Computed values

Task: estimate the r²SCAN result for Mn2FeCo2 [R-3m].
Answer: magnetic moment 0.0 μ_B/atom